First-principles data

theta-Al2O3, nitrogen substituting for oxygen neighboring interstitial hydrogen, charge +1, spin 1/2, on the O site with 3 Al at a mean 1.79 Å, about C1 symmetry, nucleus: Al with 3 O at 1.72 to 1.85 Å and 1 N at 1.82 Å, 1.82 Å from the atom with the most spin; r2SCAN on HSE06 geometries (remark: this charge is never the stable one); quadrupole coupling constant CQ(²⁷Al): 12.9 MHz; integrated spin magnetization in the atom's Voronoi volume: 0.003 electrons
AlN, technetium substituting for aluminum, charge -2, spin 2, about Cs symmetry, nucleus: Al with 4 N at 1.87 to 1.90 Å, 5.09 Å from the atom with the most spin, mean of 2 alike; PBEsol on HSE06 geometries (remark: the sign means little, as η is near 1); quadrupole coupling constant CQ(²⁷Al): -2.08 MHz